First-principles data

We ran r²SCAN on Y2GaAs [Cmcm] and found that its enthalpy of formation is -1.27 eV per atom. We ran r²SCAN on Sc3Co8Sn [P3m1] (non-spin-polarized) and found that its rigidity modulus is 72.3 GPa and its E is 192 GPa. When CaZrP2 [R-3m] is calculated with r²SCAN, the rigidity modulus is 59 GPa and the E is 144 GPa. When AgFe(SeO4)2 (001) [C2/m] is calculated with r²SCAN+U, the ionization potential (IP) is 6.29 eV. When TiFe [Pm-3m] is calculated with derived from ABINIT (r²SCAN) and from the RPA on formation and cohesion (on r²SCAN's orbitals), the RPA–DFT formation energy discrepancy is 0.127 eV per atom. We ran r²SCAN on HfVSi [I4/mmm] (non-spin-polarized) and found that its bulk modulus is 171 GPa. When LuNiGa (210) [Pnma] (non-spin-polarized) is calculated with r²SCAN, the specific surface energy is 1.50 J/m2. We ran r²SCAN+rVV10 on Zn3BeSe4 [I-42m] and found that its atomic volume is 20.9 Å³ per atom.